Computed values

At the DFT-r2SCAN level, SmGaSb2 (space group C2221) shows a crystallographic density Dx of 7.33 g/cm^3 and a DOS at EF of 0.209 per eV per atom. In experiments on it, the density is 7.467 g/cm³ (orthorhombic, single crystal, calculated from lattice parameters, X-ray). According to DFT-r2SCAN, Mn4SeS3 (space group P3m1) has a crystallographic density Dx of 3.69 g/cm^3, a decomposition energy (negative if stable) of 10 meV atom⁻¹ and a cohesive energy Ec of 4.10 eV/atom. At the DFT-r2SCAN level, Mg3BN3 (space group P4/mmm) shows a crystallographic density Dx of 2.80 g/cm^3, a decomposition energy (negative if stable) of 65 meV atom⁻¹ and a cohesive energy Ec of 4.66 eV/atom. Measurements on Mg3BN3 (tetragonal, high-pressure phase) find a density of 2.8 g/cm³ (calculated from lattice parameters). According to r2SCAN+rVV10, BaCuP (space group P63/mmc) has a crystallographic density Dx of 5.58 g/cm^3, a decomposition energy (negative if stable) of -56 meV atom⁻¹, a cohesive energy Ec of 4.20 eV/atom and a DOS at EF of 0.11 per eV per atom. According to r2SCAN+rVV10, CsRbO (space group C2/m) has a crystallographic density Dx of 4.36 g/cm^3 and a decomposition energy (negative if stable) of 29 meV atom⁻¹. According to r2SCAN+rVV10, (NH4)2MoCl6 (space group I4/mmm) has a crystallographic density Dx of 2.43 g/cm^3, a decomposition energy (negative if stable) of -33 meV atom⁻¹ and a cohesive energy Ec of 3.35 eV/atom. According to DFT-r2SCAN, MgIrSb (space group F-43m) has a crystallographic density Dx of 9.35 g/cm^3, a cohesive energy Ec of 4.24 eV/atom and a DOS at EF of 0.57 per eV per atom. According to DFT-PBE, Er3V2B10 (space group P6/mmm) has a crystallographic density Dx of 7.92 g/cm^3, a decomposition energy (negative if stable) of 31 meV atom⁻¹ and a DOS at EF of 0.19 per eV per atom. According to DFT-r2SCAN, KGe3AsSe5 (space group P1) has a crystallographic density Dx of 4.28 g/cm^3, a decomposition energy (negative if stable) of 55 meV atom⁻¹ and a cohesive energy Ec of 3.25 eV/atom. At the DFT-r2SCAN level, Sr5Pd2Pb (space group I4/mcm) shows a crystallographic density Dx of 5.27 g/cm^3, a decomposition energy (negative if stable) of 12 meV atom⁻¹, a cohesive energy Ec of 3.09 eV/atom and a DOS at EF of 0.58 per eV per atom. According to DFT-r2SCAN, TlBiO2 (space group P21/m) has a crystallographic density Dx of 8.68 g/cm^3, a decomposition energy (negative if stable) of -20 meV atom⁻¹ and a cohesive energy Ec of 3.58 eV/atom. According to DFT-PBE, Nb6SiB3 (space group Amm2) has a crystallographic density Dx of 7.56 g/cm^3, a decomposition energy (negative if stable) of 59 meV atom⁻¹, a cohesive energy Ec of 7.16 eV/atom and a DOS at EF of 0.33 per eV per atom.